Calculated properties

[r²SCAN] Pt8Ga [I4/mmm], Ni substituting for Pt (next to 2 Ga and 10 Pt), 1 in 24: substitution energy = -0.35 eV
[r2SCAN+rVV10] cristobalite-type GeO2 [P41212, no. 92], silver-for-germanium substitution (Ag_Ge), 1 out of 8: net spin magnetisation per cell = 1 μB, maximum local spin moment = 0.192 μB
[HSE] Sr3CaAl8 [Cm, no. 8], neutral strontium monovacancy (V_Sr) (next to 12 Al, 3 Ca and 1 Sr), vs. pure elements, 36 atoms/cell (remark: doubtful: it includes the strain energy of another functional's geometry): formation energy E_f = 1.91 eV
[r²SCAN] La2Zn2SiGe [C2/m, no. 12]: bulk modulus B0 = 79 GPa
[vdW-DF-cx] Ag4SiSe4 [Cm], (010) surface, 8.8 Å film: EA = 5.21 eV
[HSE] zinc-blende AlP [F-43m, no. 216], bromine-for-phosphorus substitution (Br_P), Br doping level: 3.7%: calculated largest eigenvalue gap in the neighborhood of the Fermi level = 2.170 eV; vs measured: undoped AlP (sphalerite, F-43m): band gap 2.5 eV (298 K)
[OFR2] Au8Cu4Bi [C2/m], Cd substituting for Au (14-fold site), 1 in 16: electronic density of states near the Fermi level (within about 0.4 eV) = 0.361 states/eV per atom
[GGA-PBEsol] (100) Mn5Co2 surface [C2/c, no. 15], t_film = 10.7 Å (remark: doubtful): electronic density of states near the Fermi level (within about 0.2 eV) = 1.083 states/eV per atom, spin polarization around the Fermi energy = -3.11 %, maximum local spin moment = 3.408 μB